First-principles data

## methylated amorphous SiO$_{2}$ with 2.8 Si-CH$_{3}$/nm² and 1.4 OH/nm² (model of SiOCH), H2O adsorbed on a full inhibitor layer of bis(dimethylamino)dimethylsilane (bound by SiMe2(NMe2)2 + H* → SiC4H12N* + C2H7N; 0.7 per nm²), supercell area of 1.45 nm²
transition-state theory on optB88-vdW//r2SCAN+rVV10 results
remark: r2SCAN+rVV10 missed its lab check on layers' densities and losses; one patch of a glass that a learned potential made; the slab may have a lower form
activation energy for molecular desorption from the Arrhenius equation at 250 °C: 0.22 eV
decadic logarithm of the molecular desorption rate constant in s⁻¹ at 150 °C: 11.9
decadic logarithm of the molecular desorption rate constant in s⁻¹ at 250 °C: 12.4
decadic logarithm of the molecular desorption rate constant in s⁻¹ at 350 °C: 12.7
decadic logarithm of the molecular desorption rate constant in s⁻¹ at 450 °C: 12.9

## a-Si$_{3}$N$_{4}$ with 4.3 NH$_{2}$/nm² and 4.3 NH/nm², Mo(CO)6 adsorbed on a full inhibitor layer of butylamine (bound by BuNH2 → C4H11N*; 1.7 per nm²), less one molecule per cell,, supercell area of 1.16 nm²
transition-state theory on optB88-vdW//r2SCAN+rVV10 results
remark: not checked against measurements; one patch of a glass that a learned potential made; the slab has a lower form; with estimated vibrations
activation energy for molecular desorption from the Arrhenius equation at 250 °C: 0.66 eV
decadic logarithm of the molecular desorption rate constant in s⁻¹ at 150 °C: 8.6
decadic logarithm of the molecular desorption rate constant in s⁻¹ at 250 °C: 10.1
decadic logarithm of the molecular desorption rate constant in s⁻¹ at 350 °C: 11.1

## bare W(110), MoCl5 adsorbed on a full inhibitor layer of butylamine (bound by BuNH2 → C4H10N* + ½ H2; 6.1 per nm²), less one molecule per cell,, 1.48 nm² cell
transition-state theory on optB88-vdW//r2SCAN+rVV10 results
remark: not checked against measurements; it binds more strongly between the inhibitors; the adsorbed precursor is ionized, so this holds only at about one per cell; with estimated vibrations
activation energy for molecular desorption from the Arrhenius equation at 400 °C: 1.60 eV
decadic logarithm of the molecular desorption rate constant in s⁻¹ at 250 °C: 1.4
decadic logarithm of the molecular desorption rate constant in s⁻¹ at 400 °C: 4.9
decadic logarithm of the molecular desorption rate constant in s⁻¹ at 550 °C: 7.1

## amorphous HfO$_{2}$ with 6.7 OH/nm², H2O adsorbed on a full inhibitor layer of methoxytrimethylsilane (bound by SiMe3(OMe) + H* → SiC3H9* + CH4O; 2.5 per nm²), supercell area of 1.19 nm²
transition-state theory on ωB97M-V//r2SCAN+rVV10 results
remark: r2SCAN+rVV10 missed its lab check on layers' densities and losses; one patch of a glass that a learned potential made
activation energy for molecular desorption from the Arrhenius equation at 250 °C: 0.92 eV
decadic logarithm of the molecular desorption rate constant in s⁻¹ at 150 °C: 5.6
decadic logarithm of the molecular desorption rate constant in s⁻¹ at 250 °C: 7.7
decadic logarithm of the molecular desorption rate constant in s⁻¹ at 350 °C: 9.1
decadic logarithm of the molecular desorption rate constant in s⁻¹ at 450 °C: 10.1

## amorphous Al$_{2}$O$_{3}$ with 7.2 OH/nm², dicarbonyl(methylcyclopentadienyl)(nitrosyl)molybdenum adsorbed on a full inhibitor layer of (dimethylamino)trimethylsilane (bound by SiMe3(NMe2) + H* → SiC3H9* + C2H7N; 2.7 per nm²), supercell area of 1.11 nm²
transition-state theory on ωB97M-V//r2SCAN+rVV10 results
remark: not checked against measurements; one patch of a glass that a learned potential made; the slab has a lower form; with estimated vibrations
activation energy for molecular desorption from the Arrhenius equation at 250 °C: 0.74 eV
decadic logarithm of the molecular desorption rate constant in s⁻¹ at 150 °C: 9.0
decadic logarithm of the molecular desorption rate constant in s⁻¹ at 250 °C: 10.7
decadic logarithm of the molecular desorption rate constant in s⁻¹ at 350 °C: 11.9

## bare Ru(0001), (2,4-dimethylpentadienyl)(ethylcyclopentadienyl)ruthenium adsorbed on a full inhibitor layer of acetylacetone (enol) (bound by Hacac → C5H7O2* + ½ H2; 2.5 per nm²), 1.57 nm² cell
transition-state theory on r2SCAN+rVV10 results
remark: not checked against measurements; with estimated vibrations
activation energy for molecular desorption from the Arrhenius equation at 250 °C: 0.87 eV
log10 of the frequency factor for molecular desorption in s⁻¹ at 250 °C: 18.9
decadic logarithm of the molecular desorption rate constant in s⁻¹ at 150 °C: 8.5
decadic logarithm of the molecular desorption rate constant in s⁻¹ at 250 °C: 10.5
decadic logarithm of the molecular desorption rate constant in s⁻¹ at 350 °C: 11.8